Calculated properties

r²SCAN run on Al1 Ga1 Pd1 Ru1 (F-43m), Ga-site Si (Si(Ga)), 1-in-8 replacement finished: substitution energy = 0.32 eV
LDA run on Mg3 Pt3 Zn2 (P63/mcm), Zn-site Hg (Hg(Zn)), 1-in-8 replacement (remark: doubtful: it includes the strain energy of another functional's geometry) finished: substitution energy = 0.82 eV
optB88-vdW run on Mg1 S1 Sc3 (Pm-3m), Mg-site Mn (Mn(Mg)), 1-in-8 replacement (remark: doubtful: it includes the strain energy of another functional's geometry) finished: substitution energy = 1.29 eV
r²SCAN run on L10 VIr (P4/mmm), Ge substituting for Ir, 1 in 16 finished: substitution energy = 0.33 eV
LDA run on PoSbI (C2/m), Si substituting for Sb, 1 in 12 finished: substitution energy = 1.10 eV
PBEsol run on Ca3 O1 Si1 (Imma), Ca-site Pd (Pd(Ca)) (10-fold site), 1-in-18 replacement finished: substitution energy = 1.80 eV
HSE06 run on Cl1 F6 K1 (R-3), Cl-site Br (Br(Cl)), 1-in-4 replacement (remark: doubtful: it includes the strain energy of another functional's geometry) finished: substitution energy = -2.87 eV
MACE-MPA-0 (machine-learned potential) run on Bi3 Sb1 Se3 (P21/m), Bi-site As (As(Bi)) (next to 1 Sb and 5 Se), 1-in-12 replacement finished: substitution energy = 0.59 eV
r2SCAN+rVV10 run on gamma-CuTi-type TiAg, Ag-site In (In(Ag)), 1-in-16 replacement finished: substitution energy = -0.27 eV
PET-OMat-S (machine-learned potential) run on Mg2Cd3STe4 (Cm), Be substituting for Mg, 1 in 6 finished: substitution energy = 1.22 eV
r²SCAN run on InAl4AsSb4 (R3m), Mg substituting for In, 1 in 4 finished: substitution energy = -0.02 eV
PET-OMat-S (machine-learned potential) run on Al7 Y3 Zn4 (C2/m), Zn-site Hg (Hg(Zn)) (9-fold site), 1-in-12 replacement finished: substitution energy = 0.34 eV